DFT results

| crystal | space group | functional | result |
|---|---|---|---|
| CaGdRu2O6 (calcium gadolinium ruthenium oxide) | Pmn21, orthorhombic | r2SCAN | largest atomic moment 6.84 μB; magnetisation 0.40 T; size of the spin polarisation at Fermi level 100 %; lead of parallel spins over the best other order -5 meV per magnetic atom |
| CsNiPO4 | Pna21 | r2SCAN+U | largest atomic moment 1.67 μB; magnetisation 0.00 T; lead of parallel spins over the best other order -1 meV per magnetic atom |